{"formula": "TeS2O8", "sg": "No. 12", "xc": "r2SCAN+rVV10", "elastic constant (C11) [GPa]": 46.3, "elastic constant (C12) [GPa]": 11.9, "elastic constant (C13) [GPa]": 21.0, "elastic constant (C22) [GPa]": 23.2, "elastic constant (C23) [GPa]": 25.4, "elastic constant (C33) [GPa]": 124}
{"formula": "2H-LiNbS2", "xc": "DFT-r2SCAN", "elastic constant (C11) [GPa]": 204, "elastic constant (C12) [GPa]": 54.9, "elastic constant (C13) [GPa]": 35.0, "elastic constant (C33) [GPa]": 139, "elastic constant (C44) [GPa]": 49.6}
{"formula": "MoCr2Ge", "sg": "No. 40", "xc": "DFT-r2SCAN", "elastic constant (C44) [GPa]": 119, "elastic constant (C55) [GPa]": 104, "elastic constant (C66) [GPa]": 102}
{"formula": "HfZr2B6", "sg": "P6/mmm", "xc": "DFT-r2SCAN", "elastic constant (C11) [GPa]": 592, "elastic constant (C12) [GPa]": 58.0, "elastic constant (C13) [GPa]": 122, "elastic constant (C33) [GPa]": 448, "elastic constant (C44) [GPa]": 261}
{"formula": "potassium Kurrol's salt (KPO3)", "sg": "P21/c", "xc": "DFT-r2SCAN", "elastic constant (C11) [GPa]": 33.1, "elastic constant (C12) [GPa]": 18.8, "elastic constant (C13) [GPa]": 23.4, "elastic constant (C22) [GPa]": 81.4, "elastic constant (C23) [GPa]": 14.2, "elastic constant (C33) [GPa]": 49.9}
{"formula": "WTeBr9", "sg": "No. 11", "xc": "r2SCAN+U+rVV10", "elastic constant (C44) [GPa]": 3.2, "elastic constant (C55) [GPa]": 4.4, "elastic constant (C66) [GPa]": 7.6, "elastic constant (C15) [GPa]": -0.8, "elastic constant (C25) [GPa]": 1.1, "elastic constant (C35) [GPa]": 0.8}
{"formula": "CuInHfTe2Se", "sg": "Cmcm", "xc": "r2SCAN+rVV10", "elastic constant (C11) [GPa]": 88.8, "elastic constant (C12) [GPa]": 26.0, "elastic constant (C13) [GPa]": 13.9, "elastic constant (C22) [GPa]": 59.6, "elastic constant (C23) [GPa]": 16.9, "elastic constant (C33) [GPa]": 115}
{"formula": "beta-Sr2VO4", "xc": "r2SCAN+U", "elastic constant (C11) [GPa]": 135, "elastic constant (C12) [GPa]": 28.3, "elastic constant (C13) [GPa]": 51.6, "elastic constant (C22) [GPa]": 121, "elastic constant (C23) [GPa]": 64.5, "elastic constant (C33) [GPa]": 168}